Task: estimate the GGA-PBEsol result for a tetragonal Cs2GeI4(100) slab (space group #139) (film thickness 5.8 Å).
Answer: valence band maximum below the vacuum level 4.85 eV